Computed values

* the transition state of the gas-phase reaction RuCp2 + Si(OCH3)(OSiH3)3 → Ru(CH3O)Cp + Si(OSiH3)3(cyclo[CHCHCHCHCH]), singlet path, step 1 of 2; second reactant: a molecular model of a methoxy group; surface modeled: silica: ωB97X-D3(BJ) (remark: another of the model's groups binds in the highest saddle, which may lie too low) Si–C distance (bond formed in the reaction) 2.12 angstrom, Mayer bond order (MBO) of the Si–C bond created during the reaction 0.64
* the transition state of the gas-phase reaction CoCp(CO)2 + SiH(OSiH3)3 → CoH(CO)2 + Si(OSiH3)3(cyclo[CHCHCHCHCH]), singlet path; second reactant: a molecular model of a hydride; surface modeled: silica: ωB97X-D3(BJ) (remark: spin-contaminated) Si···C separation in the nascent bond 1.99 angstrom, MBO of the forming Si–C bond 0.78
* intermediate of the gas-phase silylation Mo(CH2CHCH2)Cp(CO)2 + Si2Cl6 → Mo(SiCl3)Cp(CO)2 + SiCl3CH2CHCH2, singlet, whose only reacting bonds are the old Mo-C and the new Mo-Si, off the path: ωB97X-D3(BJ) Si–C distance (bond formed in the reaction) 3.04 angstrom, Mayer bond order (MBO) of the Si–C bond created during the reaction 0.00
* first-order saddle point on the gas-phase ligand-exchange pathway from AlH(CH₃)₂ + SiH(CH₃)₃ to AlH₂(CH₃) + Si(CH₃)₄, reaction path with spin multiplicity 1: ωB97X-D3(BJ) Si···C separation in the nascent bond 2.43 angstrom, MBO of the forming Si–C bond 0.40
* transition state of the gas-phase reaction Ru(dmpd)2 + Si(NH2)4 → Ru(dmpd)(NH2) + Si(NH2)3(CH(C(CH2)(CH3))2), singlet path; second reactant: a molecular model of an amino group; surface modeled: silicon nitride; dmpd: 2,4-dimethylpentadienyl: ωB97X-D3(BJ) (remark: another of the model's groups binds in the highest saddle, which may lie too low) Si···C separation in the nascent bond 2.56 angstrom, MBO of the forming Si–C bond 0.35
* product complex of the gas-phase reaction Hf(MeCp)2(CH3)2 + SiH(NH2)3 → HfH(MeCp)2(CH3) + Si(CH3)(NH2)3, singlet; second reactant: a molecular model of a hydride on nitride; surface modeled: silicon nitride: ωB97X-D3(BJ) Si–C distance (bond formed in the reaction) 1.86 angstrom, Mayer bond order (MBO) of the Si–C bond created during the reaction 1.16
* the transition state of the gas-phase reaction Ru(cyclo[CHCHCHCHN])(EtCp) + Si(OH)3(Si(OH)3) → Ru(cyclo[CHCHCHCHN])(Si(OH)3) + Si(OH)3(cyclo[C(CH2CH3)CHCHCHCH]), singlet path, step 1 of 2; second reactant: a molecular model of an oxygen vacancy, which is an Si-Si bond; surface modeled: silica: ωB97X-D3(BJ) Si–C distance (bond formed in the reaction) 3.76 angstrom, Mayer bond order (MBO) of the Si–C bond created during the reaction 0.00
* first transition state in the aqueous cleavage of the Si-C bond of Si(OSiH3)(OH)2-CH3 (a cluster model of a low-k organosilicate) by HF with H3O⁺, 3 further explicit waters, etchant at 1 mol/L, its parts already together, associative path; at this point: Si-F forms and H transfer: B3LYP-D4/C-PCM d(Si–C) for the bond to the leaving group 1.845 angstrom, absolute value of the imaginary frequency 206 1/cm, interatomic distance r(Si-F) for the developing bond 2.262 angstrom, entering group–reaction centre–leaving group angle 85 degrees
* transition state of the gas-phase reaction CoCp(CO)2 + Si(OH)(OSiH3)3 → Co(OH)(CO)2 + Si(OSiH3)3(cyclo[CHCHCHCHCH]), triplet path; second reactant: a molecular model of a lone silanol; surface modeled: silica: ωB97X-D3(BJ) (remark: another of the model's groups binds in the highest saddle, which may lie too low) Si···C separation in the nascent bond 2.48 angstrom, MBO of the forming Si–C bond 0.36
* first transition state in the aqueous oxidation of the Si-C bond of SiF3-CH2SiH3 (a cluster model of SiC or SiCO) by H2SO5, 3 further explicit waters, etchant at 1 mol/L, its parts already together, multistep oxidation; at this point: Si-O forms and H transfer: B3LYP-D4/C-PCM d(Si–C) for the bond to the leaving group 1.846 angstrom, absolute value of the imaginary frequency 238 1/cm, interatomic distance r(Si-O) for the developing bond 1.955 angstrom, entering group–reaction centre–leaving group angle 92 degrees
* second intermediate in the aqueous oxidation of the Si-C bond of SiF3-CH2SiH3 (a cluster model of SiC or SiCO) by H2O2 with F⁻, 3 further explicit waters, etchant at 1 mol/L, its parts already together, multistep oxidation; at this point: adduct: B3LYP-D4/C-PCM d(Si–C) for the bond to the leaving group 1.923 angstrom, silicon–oxygen distance in the new bond 1.849 angstrom, angle between the newly bound group and the leaving group at the reaction center 87 degrees